| formula | method | remark | result |
|---|---|---|---|
| the reaction CH3C(O)CHCCH* → CH2C(O)CHCCH* + H* on Al/Ir-terminated IrAl(110) | optB88-vdW//rev-vdW-DF2 | the same calculation in rev-vdW-DF2 missed its lab check | barrier height from the adsorbed reactant to the transition state 0.99 eV |
| the reaction SiH3CH3* → CH3* + SiH3* on Mo(110) | r2SCAN+rVV10//rev-vdW-DF2 | the same calculation in rev-vdW-DF2 missed its lab check; it probably has a faster way to split | barrier height from the adsorbed reactant to the transition state 0.53 eV; saddle-point energy with respect to the gaseous reactant -1.79 eV |
| the reaction SiHF2* → SiHF* + F* on Si-terminated C54-TiSi2(111) | r2SCAN+rVV10//rev-vdW-DF2 | the same calculation in rev-vdW-DF2 missed its lab check | barrier height from the adsorbed reactant to the transition state 0.44 eV |
| bond scission of adsorbed OSiO that gives SiO* and O* on ruthenium (10-15) | RPBE//rev-vdW-DF2 | - | barrier height from the adsorbed reactant to the transition state 1.01 eV |
| MoF₅* decomposition to MoF₄* + F* over Mo/N-terminated β-Mo₂N(001) | r2SCAN+rVV10//rev-vdW-DF2 | the same calculation in rev-vdW-DF2 missed its lab check; may include the slab's own magnetism; it probably has a faster way to split | barrier height from the adsorbed reactant to the transition state 1.04 eV; saddle-point energy with respect to the gaseous reactant -5.35 eV |
| Cl atom transfer from adsorbed MoO₂Cl₂ to the Si-terminated Mo₃Si(110) surface, leaving MoO₂Cl* | optB88-vdW//rev-vdW-DF2 | the same calculation in rev-vdW-DF2 missed its lab check; it probably has a faster way to split | barrier height from the adsorbed reactant to the transition state 0.32 eV; saddle-point energy with respect to the gaseous reactant -2.64 eV |
| reaction Ir(EtCp)* → Ir(cyclo[C(CHCH3)CHCHCHCH])* + H* on Ir(111) | RPBE//rev-vdW-DF2 | - | barrier height from the adsorbed reactant to the transition state 0.95 eV |
| the reaction CH3NH2* → CH2NH2* + H* on Si-terminated NbSi2(10-12) | optB88-vdW//rev-vdW-DF2 | the same calculation in rev-vdW-DF2 missed its lab check; the surface itself rearranges | barrier height from the adsorbed reactant to the transition state 1.44 eV |
| elementary step Al(CH₂CHCH₂)Cl₂* → Al(CH₂CHCH₂)Cl* + Cl* at the Al/Rh-terminated (110) surface of RhAl | optB88-vdW//rev-vdW-DF2 | the same calculation in rev-vdW-DF2 missed its lab check | barrier height from the adsorbed reactant to the transition state 0.13 eV; saddle-point energy with respect to the gaseous reactant -2.35 eV |
| CCHCHCHC* dissociation into CHCHCHC* and C* on the Al-terminated γ-TiAl(110) surface | RPBE//rev-vdW-DF2 | - | barrier height from the adsorbed reactant to the transition state 1.61 eV |
| CHCC* dissociation into CH* and C2* on the Al/Co-terminated CoAl(110) surface | optB88-vdW//rev-vdW-DF2 | the same calculation in rev-vdW-DF2 missed its lab check; the barrier may be too low, as DFT didn't follow the whole path | barrier height from the adsorbed reactant to the transition state 0.81 eV |
| the reaction CF3* → CF2* + F* on Cu(111) | optB88-vdW//rev-vdW-DF2 | the same calculation in rev-vdW-DF2 missed its lab check | barrier height from the adsorbed reactant to the transition state 0.47 eV |